Computed values

When CuCdGaS3 in #8 (ε_biax = +3% in the (001) plane) is calculated with HLE16, the computed band gap is 1.26 eV. When Ti2CSi in P63/mmc (+0.5% biaxial strain in the (0001) plane) is calculated with DFT-r2SCAN, the computed band gap is 0.00 eV. When MgGaNO in #29 is calculated with DFT-HSE06, the computed band gap is 3.45 eV. We ran DFT (LDA) on SnSi4Ge2C in #8 and found that its computed band gap is 0.00 eV. When Zn5S4Te in #156 is calculated with CAM-B3LYP, the computed band gap is 3.88 eV. In experiments on unstrained ZrS2 (C6, P-3m1), the band gap is 1.68 eV (indirect). We ran DFT-r2SCAN on zirconium disulfide (ZrS2) in #186 (with the lattice vectors of VS2) and found that its computed band gap is 0.00 eV. We ran optB88-vdW on Fe5Ga in #12 (+2.4% [010] uniaxial strain) and found that its computed band gap is 0.00 eV. We ran DFT-HSE06 on TiNbZn6 in #123 and found that its computed band gap is 0.00 eV. When aluminum tantalate (AlTaO4) in #216 (with the lattice vectors of AlVO4) is calculated with QSGW, the computed band gap is 8.98 eV. When Hf4AsSnN2 in #187 is calculated with DFT-HSE06, the computed band gap is 0.00 eV. When B3P2Sb in #44 is calculated with DD-RSH-CAM, the computed band gap is 1.14 eV. When RaN2 in #15 is calculated with DFT-HSE06, the computed band gap is 0.00 eV.